Calculated properties

Calculations on the (211) surface plane of tetragonal Ta2PtBe2 (P4/mbm, #127) with r2SCAN meta-GGA yield a work function Φ of 4.51 eV.
Calculations on the (110) surface plane of beta-platinum dioxide with r2SCAN meta-GGA yield a work function Φ of 7.03 eV.
Calculations on the (110) surface of CaNiAs (I41md) (no spin) with r2SCAN meta-GGA yield a work function Φ of 3.73 eV.
Calculations on the (331) surface plane of cubic ScHfRu2 (Fm-3m, #225) with r2SCAN+rVV10 yield a work function Φ of 3.91 eV.
With r2SCAN meta-GGA, we obtain for the (010) surface plane of orthorhombic Hf3SnN (Cmcm, #63) a work function Φ of 4.47 eV.
Calculations on the (02-21) surface plane of rhombohedral PdGe64 (R-3m, #166) with r2SCAN meta-GGA yield a work function Φ of 4.89 eV.
Calculations on the (11-24) surface plane of hexagonal NdPdAs (P63/mmc, #194) with r2SCAN meta-GGA yield a work function Φ of 3.39 eV.
Calculations on the (30-31) surface plane of hexagonal YCu2Ga3 (P6/mmm, #191) with r2SCAN+rVV10 yield a work function Φ of 4.18 eV.
Calculations on the (321) surface plane of cubic tungsten (Im-3m, #229) with r2SCAN meta-GGA yield a work function Φ of 4.45 eV. When the (321) surface of W (Im-3m) is measured, the work function is 4.52 eV ((321) face, 298 K, field emission).
With r2SCAN meta-GGA, we obtain for the (001) surface plane of tetragonal Hf3Se2 (I4/mmm, #139) a work function Φ of 3.92 eV.
With DFT-LDA, we obtain for the (10-17) surface plane of rhombohedral UZrC2 (R-3m, #166) a work function Φ of 3.20 eV.
With r2SCAN meta-GGA, we obtain for the (112) surface plane of tetragonal Rh2ZrGa (I4/mmm, #139) a work function Φ of 4.20 eV.